Calculated properties

formula  symmetry  case  method  remark  result
Ga2Se2Te  I41md, no. 109  under biaxial strain of -4.5% in the (110) plane  DFT-r2SCAN  -  energy relative to the unstrained cell 18.96 meV/atom; mean in-plane stress, positive in tension -2.495 GPa
Sr2CdIn3  Cm, no. 8  -  r²SCAN+SOC  -  density of states within about 0.2 eV of the Fermi level 0.336 states/eV per atom
Sc2CuAuC  P4/mmm  at 4 GPa  DFT-r2SCAN  -  lowest optical phonon at the zone centre (negative if imaginary) 60.06 cm⁻¹
Zr6C2B  P-31m, no. 162  -  HSE12s  -  density of states within about 0.2 eV of the Fermi level 0.496 states/eV per atom
GdTeSe2O  P4/nmm, no. 129  -  DFT-PBEsol  without LO-TO splitting  highest zone-center phonon frequency 445 cm⁻¹
ordered Ti0.5Hf0.5S0.5Se1.5  P3m1, no. 156  under 1 GPa  TM  -  density of states within about 0.2 eV of the Fermi level 0.137 states/eV per atom
HfInN2  P4/mmm, no. 123  -  DFT-PBEsol  -  volume 12.3 Å³ per atom
Zr2Sn2PtS10  P-3m1, no. 164  -  HSE06+D3(BJ)  -  bulk modulus 48 GPa